First-principles data

With r2SCAN, we obtain for CuMgNi3O5 (space group C2, monoclinic) a V/N of 9 Å³/atom. With r2SCAN, we obtain for MgReH9 (space group R3, rhombohedral) a V/N of 9 Å³/atom. With PBE, we obtain for Rb3Ca2H6 (space group I4/mmm, tetragonal) a V/N of 23 Å³/atom. Calculations on Mn2FeCl6 (space group Pbcn, orthorhombic) with r2SCAN+U+rVV10 yield a V/N of 21 Å³/atom.